First-principles data

crystal & space group & theory & result \\
\hline
Pd2Co2AsP & P4mm & r2SCAN meta-GGA & average interband contribution to Im(ε) in the 800–2500 nm range 34 \\
PtIrMg2 & P4/mmm & r2SCAN meta-GGA & ε1 at 633 nm -12; ε″(633 nm) 16 \\
Pd9Sc2Ca & P4/mmm & r2SCAN meta-GGA & unscreened Drude ħω_p 4.25 eV; energy of the lowest plasmon mode 9.02 eV; opaque-surface solar absorptance α_sol 46 %; daylight transmission at 10 nm thickness 14 %; hyperbolic bandwidth 0.00 eV; average interband contribution to Im(ε) in the 800–2500 nm range 15 \\
GaRhMg & P-6m2 & r2SCAN meta-GGA & mean Bader atomic volume of magnesium 5.6 Å³; mean Bader atomic volume of rhodium 24.2 Å³; mean Bader atomic volume of gallium 17.6 Å³ \\
Rh4MnSr2As3 & P-4m2 & r2SCAN meta-GGA & elastic stiffness constant C11 163 GPa; elastic stiffness constant C12 94.2 GPa; elastic stiffness constant C13 97.7 GPa; elastic stiffness constant C33 176 GPa; elastic stiffness constant C44 58.7 GPa; elastic stiffness constant C66 51.9 GPa \\
In3Pt2PdSc3 & P-62m & r2SCAN meta-GGA & interband ε2 at 0.5 eV 21; interband ε2 at 0.75 eV 22; interband ε2 at 1 eV 24; interband ε2 at 1.25 eV 29; interband ε2 at 1.5 eV 22; interband ε2 at 2 eV 27 \\
Ga2RaTe4 & I422 & r²SCAN+rVV10 & shortest Ga–Te distance 2.64 Å; shortest Ra–Te distance 3.65 Å \\
AuBi2Sb2 & C2/m & r²SCAN+rVV10 & bulk modulus K 58 GPa \\
Pu2LiNa3O6 & C2/m & r²SCAN+U & mean Bader atomic volume of sodium 8.4 Å³; mean Bader atomic volume of lithium 3.7 Å³; mean Bader atomic volume of plutonium 16.1 Å³; mean Bader atomic volume of oxygen 16.8 Å³ \\
NiPbAtO6 & P312 & r²SCAN+U & E_f -0.73 eV per atom \\
SnScFe2O6 & P1 & r²SCAN+U shifted to the HSE06 gap & refractive index at 589 nm nearly normal to the ab plane 2.17; refractive index n at 35° from [010] (λ = 589 nm) 2.23; 589 nm refractive index along an indicatrix axis inclined at 7° to a 2.23 \\
C4H9NO & P21/c & r²SCAN+rVV10 & shortest H–N distance 1.02 Å; shortest C–H distance 1.09 Å; shortest C–O distance 1.25 Å \\
Fe2Ag5F12 & C2/m & r²SCAN+U & Pugh's ductility index (B/G) 4.80; longitudinal sound velocity 3.70 km/s; shear wave velocity 1.49 km/s; average speed of sound 1.69 km/s; Debye temperature θD 207 K; minimum lattice thermal conductivity κ_min 0.63 W/(m K) \\
ThB4 & P4/mbm & r2SCAN meta-GGA & plasma energy 4.87 eV; rms electron group velocity at EF 6.77 ×10⁵ m/s; ρ0 × λ 14.7 ×10⁻¹⁶ Ω m²; ωp,min 4.09 eV; largest principal plasma frequency 6.14 eV; ρλ product along the best axis 9.64 ×10⁻¹⁶ Ω m² \\
Zn2MgY6 & Immm & r2SCAN meta-GGA & mean atomic volume 27.9 Å3/atom \\
Cu2TmDyO4 & P-3m1 & r²SCAN shifted to the HSE06 gap & long-wavelength limit of the optical refractive index n∞ 2.06; optical dielectric constant 4.26; 589 nm refractive index 2.15; birefringence in the long-wavelength limit 0.150; optical anisotropy Δn (589 nm) 0.192; Abbe value 17 \\
FeNa2KH6 & P-1 & r2SCAN meta-GGA & magnetic moment 0.00 Bohr magnetons per atom \\
Ir3MnNp2 & R-3m & r2SCAN meta-GGA & C_abs/V of a small sphere in water (400–700 nm) 12 μm²/μm³; C_abs/V of a small sphere in water (700–1350 nm) 3.4 μm²/μm³ \\
YFe2CmO6 & Pmc21 & r²SCAN+U & total magnetization 0.00 μB per formula unit \\
Ag2BaSiTeS3 & P1 & r²SCAN+rVV10 & valence-band separation Ev1 − Ev2 1.27 eV \\
AgY2P2O & C2/m & r2SCAN meta-GGA & Vzz(Ag) 5.11 ×10²¹ V/m²; η of the EFG at Ag 0.25; Vzz(O) 0.40 ×10²¹ V/m²; η of the EFG at O 0.78; O quadrupolar coupling magnitude 0.250 MHz; O NQR frequency ν_NQR (highest line) 0.069 MHz \\
Zr4CAs2N & P-3m1 & r2SCAN meta-GGA & shortest Zr–N distance 2.34 Å; shortest Zr–C distance 2.36 Å; shortest Zr–As distance 2.73 Å \\
C13H17N5OS2Zn & P-1 & r²SCAN+rVV10 & n(N 2p) per atom summed over filled states 3.8; normalized first moment of the occupied N 2p projected density of states about the VBM -4.12 eV; n(H 1s) per atom summed over filled states 0.7; normalized first moment of the occupied H 1s projected density of states about the VBM -5.64 eV; n(S 3p) per atom summed over filled states 4.3; normalized first moment of the occupied S 3p projected density of states about the VBM -1.65 eV \\
Sc3Se3S & I4132 & r2SCAN meta-GGA & plasma energy 2.68 eV; rms electron group velocity at EF 3.79 ×10⁵ m/s; ρ0 × λ 27.0 ×10⁻¹⁶ Ω m² \\